Computed values

We ran HSE06 hybrid DFT on Ti at the Hf position in ferroelectric orthorhombic hafnia (charge +1, spin 1/2, about C1 symmetry, nucleus: O with 1 Ti at 1.89 Å and 2 Hf at 2.22 to 2.52 Å, 2.29 Å from the atom with the most spin) (remark: a lower, rearranged state exists; the electron may be partly the host's own) and found that its Np↑ − Np↓ in the atom's PAW sphere is 0.322 electrons.
We ran HSE06 hybrid DFT on the Al–Ti complex (Al_Hf–Ti_Hf) in HZO [Pc, no. 7] (polar orthorhombic phase, Hf and Zr in alternate (001) planes, charge -2, spin 1/2, about C1 symmetry, nucleus: O with 1 Ti at 1.98 Å and 2 Zr at 2.04 to 2.16 Å, 1.98 Å from the atom with the most spin) and found that its Np↑ − Np↓ in the atom's PAW sphere is -0.009 electrons.
When the C–Li complex (C_O–Liᵢ) in quartz (silica) [P3₂21, no. 154] (charge 0, spin 1/2, about C1 symmetry, nucleus: O with 2 Si at 1.61 to 1.62 Å, 2.8 Å from the atom with the most spin) is calculated with HSE06 hybrid DFT, the Np↑ − Np↓ in the atom's PAW sphere is 0.022 electrons.
When the Ge–vacancy complex (Ge_Y–V_O) in cubic yttria [Ia3̄, no. 206] (charge 0, spin 1/2, on the Y site with 6 O at a mean 2.28 Å, about C1 symmetry, nucleus: O with 1 Ge at 1.92 Å and 3 Y at 2.32 to 2.43 Å, 1.92 Å from the atom with the most spin) is calculated with HSE06 hybrid DFT (remark: this charge is never the stable one), the Np↑ − Np↓ in the atom's PAW sphere is 0.028 electrons.
When the Al–Ga complex (Al_Ge–Ga_Ge) in tetragonal germania (charge 0, spin 1, about Cs symmetry, nucleus: O with 3 Ge at 1.89 to 1.90 Å, 4.91 Å from the atom with the most spin, mean of 2 alike) is calculated with HSE06 hybrid DFT, the Np↑ − Np↓ in the atom's PAW sphere is 0.027 electrons.
When Os at the Ga position in alpha-gallium nitride (charge 0, spin 1/2, about Cs symmetry, nucleus: N with 3 Ga at 1.93 to 1.96 Å and 1 Os at 1.98 Å, 1.98 Å from the atom with the most spin) is calculated with HSE06 hybrid DFT, the Np↑ − Np↓ in the atom's PAW sphere is 0.016 electrons.
We ran HSE06 hybrid DFT on the Hf–vacancy complex (Hf_Al–V_Al) in wurtzite aluminum nitride [P6₃mc, no. 186] (charge 0, spin 1, about Cs symmetry, nucleus: N with 3 Al at 1.87 to 1.89 Å, with the most spin, mean of 2 alike) and found that its Np↑ − Np↓ in the atom's PAW sphere is 0.524 electrons.
We ran HSE06 hybrid DFT on the Si–Ti complex (Si_Hf–Ti_Hf) in zircon-type hafnium silicate (charge -1, spin 1/2, about Cs symmetry, nucleus: O with 2 Si at 1.64 to 1.69 Å, 2.84 Å from the atom with the most spin) and found that its Np↑ − Np↓ in the atom's PAW sphere is 0.010 electrons.
We ran HSE06 hybrid DFT on Fe at the B position in zinc-blende boron nitride (charge 0, spin 5/2, about Td symmetry, nucleus: N with 3 B at 1.53 Å and 1 Fe at 1.81 Å, 1.81 Å from the atom with the most spin, mean of 4 alike) and found that its Np↑ − Np↓ in the atom's PAW sphere is 0.114 electrons.
We ran HSE06 hybrid DFT on the F–Mg complex (F_O–Mg_Ga) in monoclinic gallium(III) oxide (charge +1, spin 1/2, on the O site with 3 Ga at a mean 1.91 Å and the Ga site with 6 O at a mean 2.00 Å, about C1 symmetry, nucleus: O with 3 Ga at 1.85 to 1.93 Å, 2.77 Å from the atom with the most spin) and found that its Np↑ − Np↓ in the atom's PAW sphere is 0.026 electrons.
When the Hf–N complex (Hf_Al–N_O) in alpha-aluminum oxide [R3̄c, no. 167] (charge +1, spin 1/2, about C1 symmetry, nucleus: N with 3 Al at 1.91 to 2.06 Å and 1 Hf at 2.16 Å, part of the defect and with the most spin) is calculated with HSE06 hybrid DFT, the Np↑ − Np↓ in the atom's PAW sphere is 0.523 electrons.
When In on Zn's site next to N on O's site in wurtzite ZnO [P63mc] (charge +1, spin 1/2, about C1 symmetry, nucleus: O with 4 Zn at 1.97 to 1.99 Å, 3.14 Å from the atom with the most spin) is calculated with HSE06 hybrid DFT, the Np↑ − Np↓ in the atom's PAW sphere is 0.030 electrons.
When Hg on Mg's site in MgO [Fm-3m] (charge -1, spin 1/2, about Oh symmetry, nucleus: O with 5 Mg at 1.93 to 2.12 Å and 1 Hg at 2.36 Å, 2.36 Å from the atom with the most spin, mean of 6 alike) is calculated with HSE06 hybrid DFT, the Np↑ − Np↓ in the atom's PAW sphere is 0.059 electrons.
We ran HSE06 hybrid DFT on the Al–B complex (Al_Si–B_Si) in sinoite (disilicon dinitride oxide) (charge -1, spin 1/2, about C1 symmetry, nucleus: N with 1 B at 1.62 Å, 1 Si at 1.77 Å and 1 Al at 1.90 Å, with the most spin) and found that its Np↑ − Np↓ in the atom's PAW sphere is 0.533 electrons.
When the Sc–Ti complex (Sc_Zr–Ti_Zr) in baddeleyite (zirconium dioxide) (charge 0, spin 1/2, about C1 symmetry, nucleus: O with 2 Zr at 2.05 to 2.07 Å and 1 Sc at 2.12 Å, 2.69 Å from the atom with the most spin) is calculated with HSE06 hybrid DFT (remark: a lower, rearranged state exists), the Np↑ − Np↓ in the atom's PAW sphere is 0.046 electrons.
We ran HSE06 hybrid DFT on Mo on Ti's site in rutile TiO2 [P42/mnm] (charge -1, spin 3/2, about D2h symmetry, nucleus: O with 2 Ti at 1.90 to 1.92 Å and 1 Mo at 2.06 Å, 2.06 Å from the atom with the most spin, mean of 4 alike) and found that its Np↑ − Np↓ in the atom's PAW sphere is 0.003 electrons.
When Cr at the Sn position in rutile tin dioxide (charge +1, spin 1/2, about D2h symmetry, nucleus: O with 1 Cr at 1.89 Å and 2 Sn at 2.15 Å, 1.89 Å from the atom with the most spin, mean of 2 alike) is calculated with HSE06 hybrid DFT (remark: the ground state is unsure), the Np↑ − Np↓ in the atom's PAW sphere is -0.051 electrons.
When Bi at the Si position in beta-silicon nitride [P6₃/m, no. 176] (charge -2, spin 1/2, about Cs symmetry, nucleus: N with 3 Si at 1.73 to 1.77 Å, 3.06 Å from the atom with the most spin, mean of 2 alike) is calculated with HSE06 hybrid DFT, the Np↑ − Np↓ in the atom's PAW sphere is 0.014 electrons.